| Compound | Symmetry | Functional | Density [g/cm³] | Mean distance to the nearest neighbour [Å] | Lattice constant a [Å] | Mean distance from Cu to its 2 nearest neighbours [Å] |
|---|---|---|---|---|---|---|
| Cu4SO | P-43m | PBE | 5.112 | 1.910 | 4.613 | 1.998 |